Simulation summary

When a neutral In-on-Ni antisite (site 4 of 4) in Ni₉In₂Sb in No. 123 (supercell of 48 atoms) is calculated with SOGGA, the density of states within about 0.4 eV of the Fermi level is 0.952 states/eV per atom, the net spin moment of the cell is 0.007 μB and the largest spin moment on one atom is 0.001 μB.
When a neutral Pt-on-Sn antisite in ScRuPtSn in No. 119 (supercell of 32 atoms) is calculated with HSE06, the density of states within about 0.4 eV of the Fermi level is 0.272 states/eV per atom.
When a neutral Al-site vacancy (site 1 of 3) in Y₂Pt₃AuAl₄ in No. 115 (supercell of 30 atoms) is calculated with vdW-DF2, the density of states within about 0.4 eV of the Fermi level is 0.596 states/eV per atom.
We ran optPBE-vdW on a neutral In vacancy in PdNi2InSb in P3m1 (30-atom cell) and found that its density of states within about 0.4 eV of the Fermi level is 0.596 states/eV per atom.
We ran HSE06 on Sn substituting for In in Pd₂InGa in No. 123 (1 out of 8) and found that its density of states within about 0.4 eV of the Fermi level is 0.270 states/eV per atom.
We ran vdW-DF2 on Cl substituting for F in AgCrTeF₂ in No. 10 (1 out of 12) and found that its density of states within about 0.4 eV of the Fermi level is 0.242 states/eV per atom, its spin polarisation near the Fermi level is 48.35 %, its net spin moment of the cell is 20.09 μB and its largest spin moment on one atom is 3.179 μB.
When a neutral N vacancy (next to 4 Ti and 2 Zr) in HfZr3Ti4N4 in Pm (24-atom cell) is calculated with HSE06, the density of states within about 0.4 eV of the Fermi level is 0.419 states/eV per atom.
When SrPt₃P in No. 6 is calculated with r2SCAN, the density of states within about 0.4 eV of the Fermi level is 0.479 states/eV per atom.
When Mo substituting for Al in Heusler NbRu₂Al (1 out of 8) is calculated with PBEsol, the density of states within about 0.4 eV of the Fermi level is 0.328 states/eV per atom.
When a neutral Mo-site vacancy in MoIr₅Al₄ in No. 123 (supercell of 40 atoms) is calculated with r2SCAN+SOC, the density of states within about 0.4 eV of the Fermi level is 0.298 states/eV per atom.
When LaY₃Si₄ in No. 38 is calculated with r2SCAN, the density of states within about 0.4 eV of the Fermi level is 0.551 states/eV per atom, the shear modulus (Hill average) is 59.84 GPa, the Young's modulus (Hill average) is 144.5 GPa, the energy of mixing from LaSi and YSi in the Cmcm structure is 33.48 meV/atom, the Poisson's ratio (Hill average) is 0.207 and the longitudinal speed of sound in a polycrystal is 5.862 km/s.
We ran PBEsol on Zr5Ru in P4/mmm and found that its density of states within about 0.4 eV of the Fermi level is 1.105 states/eV per atom.